Calculated properties

- WN (Pm-3m), S migration by the interstitial mechanism, at rest S takes a site of N and pushes that atom out, under 1 bar each of H2S and H2, as if the solution stayed dilute and no compound formed: r²SCAN+rVV10 + harmonic transition-state theory on rescaled r²SCAN geometries and vibrations (remark: not checked against measurements; the lowest interstitial has a host atom off its site, which may take a high barrier to reach; in the undisturbed crystal it would dissolve less, bind to vacancies more strongly and perhaps move faster; one saddle of the network is mostly a move of host atoms, with an assumed prefactor; a lower path may have been missed) log10 of the permeability in atoms/(m s) (100 °C) -82.7, log10 of the permeability in atoms/(m s) (400 °C) -37.2, log10 of the permeability in atoms/(m s) (800 °C) -16.0